optB86b-vdW gives TiSnS₄ (titanium tin sulfide) [P3̄m1, trigonal] (+2.4% (0001) biaxial strain) a directionally averaged hole effective mass (harmonic mean) of 0.668 m_0, a total energy per atom referenced to zero strain of 10.92 meV/atom and an average in-plane stress (tensile positive) of 3.461 GPa.